Simulation summary

At the r²SCAN+rVV10 level, a Zn atom (in C2H5Zn; bonded to C, and to 2 S of the surface) of the adsorbed product of the step S-H* + ZnEt2 → S-ZnEt* + C2H6 on Ge(100)-(2×1) with one SH and one H coadsorbed on each dimer in a non-alternating arrangement along the row (coverage 0.78 per nm²) (remark: the product may have lower forms) shows a bond length Zn-C of 1.95 Å, a shortest bond length Zn-S (to the surface) of 2.23 Å, a longest bond length Zn-S (to the surface) of 2.62 Å and a height above the adsorbate-free surface's top heavy atom of 0.7 Å.

According to PBEsol on r²SCAN geometries, Bi diffusion by exchange with a vacancy in titanium(IV) carbide (Fm-3m, cubic) (on C's site, paired with a vacancy of C) (remark: the same calculation in r2SCAN missed its lab check) has an activation energy of diffusion at a fixed vacancy concentration of 2.99 eV.

According to RPBE//r²SCAN+rVV10, the etch reaction ScF3(s) + CH3COOH(g) → ScF2(CH3COO)(g) + HF(g) of bulk ScF3 (Pm-3m) (remark: only r2SCAN+rVV10 has a lab check's verdict) has an overall reaction energy per atom removed of 2.19 eV.

According to RPBE ΔSCF on r²SCAN+rVV10 geometries, a surface Ru atom (bonded to 9 Ru, and to C of the adsorbate; 0.2 Å above the adsorbate-free surface's top heavy atom; one of 2 alike) beside the adsorbed product of the step W(CO)6 → W(CO)5* + CO* on bare Ru(0001) (coverage 0.99 per nm²) (remark: its lab check passed, but had no case like this; the product may have lower forms) has a core-level Ru 3d5/2 binding energy (from the Fermi level, calibrated to one measured line) of 279.69 eV and a core-level Ru 3d5/2 binding-energy shift (relative to the substrate's own line) of -0.31 eV.

At the DFT (r2SCAN) level, the N(i)-Zr(Hf) complex in monoclinic hafnium(IV) oxide (P21/c, monoclinic) (charge -1, on the O site with 3 Hf at 2.04 to 2.14 Å, atom: Zr with 7 O at 2.05 to 2.34 Å and 1 N at 2.22 Å, part of the defect) shows a Bader charge of Zr (ground state) of 2.60 e.

According to TASK on r²SCAN geometries, germanium-doped AlAs (F-43m) with a dopant concentration of 6.8×10²⁰ atoms/cm³ (3.12% of the arsenic replaced) (periodic array of neutral dopants, at the undoped r2SCAN lattice, no spin-orbit coupling) (remark: not checked against measurements) has a shift on doping of the lowest level into which the valence band edge splits of -0.373 eV, a spectral weight of the lowest level into which the valence band edge splits of 21 %, a shift on doping of the second-lowest level into which the valence band edge splits of 0.215 eV and a spectral weight of the second-lowest level into which the valence band edge splits of 78 %.

According to DFT (PBEsol), volume diffusion of lithium in rhodium (remark: the same calculation in r2SCAN missed its lab check) has a migration barrier of the pair of substitutional Li and a vacancy on Rh sites of 1.75 eV and a migration barrier of the Li interstitial or interstitialcy of 1.69 eV.

At the rev-vdW-DF2 level, the reaction Cu(CH3CH(CH3)NC(CH3)NC(CH3)CH3)* → Cu* + CH3CH(CH3)NC(CH3)NC(CH3)CH3* on Al/Cu-terminated θ-CuAl2(101) (remark: this method puts whole depositions too far uphill) shows a reaction energy (each species adsorbed separately) of -0.23 eV.

At the hybrid DFT (HSE06) level, the V(N)-Ge(Al) complex in wurtzite aluminium nitride (charge -3, spin 1/2, about Cs symmetry, nucleus: N with 3 Al at 1.79 to 1.81 Å, 2.72 Å from the atom with the most spin, mean of 2 alike) shows an isotropic ¹⁴N hyperfine coupling a of 23.3 MHz, an axial ¹⁴N hyperfine coupling b (A∥ = a + 2b) of 4.60 MHz, a quadrupole coupling eQVzz/h of ¹⁴N of 0.29 MHz, a field-gradient asymmetry η of 0.37, a net spin on the atom (in its Voronoi cell) of 0.094 electrons and a net s spin on the atom (in its PAW sphere) of 0.009 electrons.

At the PBEsol on HSE06 geometries level, the F(i)-Mn(Ga) complex in wurtzite gallium mononitride (charge +2, spin 1/2, about Cs symmetry, nucleus: Ga with 4 N at 1.93 to 2.00 Å, 3.21 Å from the atom with the most spin, mean of 2 alike) (remark: may be spin-contaminated; the isotropic part lacks core polarization) shows an isotropic ⁶⁹Ga hyperfine coupling a of 11.3 MHz and an axial ⁶⁹Ga hyperfine coupling b (A∥ = a + 2b) of 0.79 MHz.

At the harmonic transition-state theory on r²SCAN+rVV10//rev-vdW-DF2 level, the reaction MoO(acac)2(OH)* + H* → MoO(acac)2* + H2O* on Mo(111) (acac: acetylacetonate) (remark: the same calculation in rev-vdW-DF2 missed its lab check on barriers; close to its periodic image, so may depend on the cell's size; the barrier may be far too high, as the path may not begin at the reactant's lowest pose; only an estimate, as no saddle converged) shows a log10 of the forward rate constant in s⁻¹ (200 °C, per site at unit coverages) of -19.5, a log10 of the forward rate constant in s⁻¹ (300 °C, per site at unit coverages) of -13.8 and a log10 of the forward rate constant in s⁻¹ (400 °C, per site at unit coverages) of -9.8.

At the PBEsol ΔSCF on r²SCAN+rVV10 geometries level, a surface O atom (bonded to H and Si, and to B of the adsorbate; level with the adsorbate-free surface's top heavy atom) beside intact adsorbed BF3 on Si0.5Ge0.5(100), with OH on each dimer's Si and H on its Ge, on alternate sides of the row (coverage 0.82 per nm²) (remark: its lab check passed, but had no case like this; one random arrangement of the alloy) shows a core-level O 1s binding energy (from the vacuum level of the adsorbate-free surface, calibrated to one measured line) of 538.43 eV.

At the r²SCAN + transition-state theory with a kT/h prefactor level, a Si dangling bond (backed by two Si and one Ge, a centre of the Pb family) near the interface of SiO2 on biaxially strained Si0.75Ge0.25(001) (in-plane lattice constant of Si) (0.9 Å into the Si0.75Ge0.25 from interface 1, total charge +1, reaction: Si-H → H in one of that atom's back bonds) (remark: one path at one site in one model; a carrier stays in the bands, so the reacting atoms have another charge; the same calculation in HSE06 missed its lab check) shows a log10 of the zero-point-corrected forward rate per second (at 125 °C) of -7.8 and a log10 of the zero-point-corrected forward rate per second (at 400 °C) of 0.9.

At the HSE06+rVV10 on r²SCAN+rVV10 geometries level, one Pt adatom on freestanding perfect 1H-WSe2 monolayer with the in-plane lattice expanded by 2% biaxially (remark: the same calculation in r2SCAN+rVV10 missed its lab check) shows a binding energy (at its deepest site, against the free atom, positive if bound) of 2.75 eV.

At the PBE0-D4//rev-vdW-DF2 level, solid Fe(C10H16NO2)(hmds) (C10H16NO2 has SMILES CC([O-])=CC(C)=NCC1CCCO1) (molecular crystal, space group P21/c, 4 formula units per primitive cell) (remark: the same calculation in rev-vdW-DF2 missed its lab check on differences between like compounds) shows a static sublimation energy (no vibrations) of 128.4 kJ/mol, a sublimation enthalpy at 298 K (estimated as the static energy minus 2RT) of 123.5 kJ/mol and a D4 dispersion part of the static sublimation energy of 137.5 kJ/mol.

According to ωB97M-V//r²SCAN+rVV10, the reaction Hf* + 4 F* + 2 SiBr4(g) → Hf vacancy + HfF2Br2(g) + 2 SiFBr3(g) at a top Hf atom (originally bonded to 6 F; already out on the surface, 6.3 Å from its lattice site) on HfO2(-111) (monoclinic, fluorinated surface, 18.3 F/nm²) (in a rebuilt form of the surface, 1.31 nm² cell) (remark: r2SCAN+rVV10 missed its lab check on which materials etch; the surface has many rebuilt forms, and lower ones may exist; the surface is metastable, as it has a lower form) has an overall reaction energy per atom removed of 1.89 eV.

According to DFT (PBEsol), FE o-phase HfO2 (Pca2_1) containing substitutional La (12.5% of cations, filling adjacent bc cation planes in turn) and compensating O vacancies (3.12% of O sites) (stress-free, Hf28La4O62 cell, uniform polarization reversal with the polar and spacer layers swapping roles) (remark: not checked against measurements) has a switching barrier of 73.2 meV per formula unit, an energy of the reversed state relative to the start, with the dopants left in place of 47.3 meV per formula unit and a spontaneous polarization (half the charge switched along c) of 43.7 μC/cm².

According to r²SCAN+rVV10, the band of the antisymmetric Ti-O stretch of OH bonded to three Ti (mixed with the antisymmetric Ti-O stretch of O bonded to Mo and three Ti; 5 modes per cell) at the reacting site after the step O-H* + MoO2Cl2 → O-MoO2Cl* + HCl on TiN(111) surface with a complete O layer in place of the next N layer and H on a third of the O atoms (0.9 nm² cell) (remark: such values missed their lab check in r2SCAN+rVV10; an idealized termination; the product may have lower forms; less sure, as it couples to atoms that were held) has a harmonic wavenumber (intensity-weighted mean) of 362 cm-1 and a harmonic wavenumber with D in place of H of 351 cm-1.

At the optB88-vdW on rev-vdW-DF2 geometries level, an ordered monolayer of the carboxylic acid C7H6O2 (R-COOH → RCOO* + ½ H2, R = phenyl) on pristine Ti(0001) (4.49 molecules per nm², 2 per cell) (remark: not checked against measurements; r2SCAN+rVV10's magnetism here may be an artefact; noisy by about 0.05 eV) shows a work function of the uncoated surface of 4.58 eV.

At the r²SCAN+rVV10 level, vacancy-compensated 12.5 cation% Y-doped HfO2 in the polar Pca21 structure (3.12% of O sites vacant, dopants grouped on neighbouring cation sites) (stress-free, Hf28Y4O62 cell, uniform polarization reversal with the polar and spacer layers swapping roles) (remark: this method missed its lab check; real films switch at far lower fields) shows an intrinsic coercive field from the path's steepest slope (forward) of 10.9 MV/cm and an intrinsic coercive field from the path's steepest slope (backward) of 4.1 MV/cm.

At the LAK on r²SCAN geometries level, a Ga atom (bonded to 4 O at 1.81 to 1.88 Å) (the higher in coupling of 2 such) in Ga-Zn-O in the amorphous phase (Ga:Zn at. ratio 1:5) (defect-free, quenched sample 5) (remark: such values missed their lab check; a learned potential made the glass) shows a quadrupole coupling C_Q of ⁷¹Ga of 16.2 MHz.

According to HSE06 on r²SCAN geometries, a Ga atom (bonded to 5 O; 2.91 Å from the defect) at an O vacancy holding one H (charge -1; as H on metal; the missing O was bonded to 3 Ga; nearest metals Ga at 2.0 Å, Ga at 2.0 Å, Ga at 2.6 Å, Ga at 2.7 Å and Ga at 3.0 Å) in amorphous Ga2O3 (a-Ga2O3) (remark: such values missed their lab check; a learned potential made the glass; metals trap two of the electrons) has a quadrupole coupling C_Q of ⁷¹Ga of 13.1 MHz.

According to r²SCAN+rVV10, the etch step (*O)3Si(OH) + HF(g) + HF(g) → (*O)2SiF(OH) + *OH + HF(g) (HF breaking the Si-O back bond, with a second HF as the proton's relay) on α-quartz SiO2(10-10) with 7.6 vicinal silanols per nm² (1.31 nm² cell) (remark: this method missed its lab check on barriers) has an activation barrier (from the adsorbed state) of 1.73 eV, a transition-state energy (relative to the separated reactants) of 0.55 eV and a reverse barrier (from an intermediate) of 0.28 eV.

According to ωB97M-V with measured sublimation enthalpies and rev-vdW-DF2's formation energy of the solid, the reaction Cu(hfac)(vtms)(g) + [Al(N(CH3)2)3]2(g) → CuAl(s) + Al(N(CH3)2)2(hfac)(g) + vtms(g) + 2 HN(CH3)2(g) + 2 CH3NCH2(g) (hfac: hexafluoroacetylacetonate, vtms: vinyltrimethylsilane, SiC5H12) (remark: this method missed its lab check) has a reaction enthalpy at 298 K of 3.23 eV.